DFT results

When a sodium–nitrogen defect pair (Na$_\text{Mg}$–N$_\text{O}$) in MgO (magnesia) (charge -1, spin 1/2, about C4v symmetry, nucleus: Mg with 5 O at 2.05 to 2.11 Å and 1 N at 2.10 Å, 2.1 Å from the atom with the most spin) is calculated with HSE (remark: the isotropic part lacks core polarization), the isotropic ²⁵Mg hyperfine coupling a is -12.9 MHz and the axial ²⁵Mg hyperfine coupling b (A∥ = a + 2b) is -2.67 MHz.